According to vdW-DF-C09, a neutral Cu-on-S antisite in CaCu3S3 in R-3 (28-atom cell, from the pure elements) (remark: doubtful: it includes the strain energy of another functional's geometry) has a formation enthalpy of 3.27 eV.
According to r²SCAN+rVV10, Li$_{i}$[0] in TaW$_{2}$MoSe$_{8}$ in P$\bar{6}$m2 (36-atom cell, from the pure elements) has a formation enthalpy of -0.58 eV.
At the r²SCAN+rVV10 level, a neutral In vacancy (site 1 of 2) in In3GaN4 in P-4m2 (32-atom cell, from the pure elements) (remark: doubtful: it includes the strain energy of another functional's geometry) shows a formation enthalpy of 6.33 eV.
At the PET-OMat-S (machine-learned potential) level, V$_{Ti}$[0] in Y$_{2}$TiNbSi$_{2}$ in P$\bar{4}$m2 (24-atom cell, from the pure elements) shows a formation enthalpy of 2.61 eV.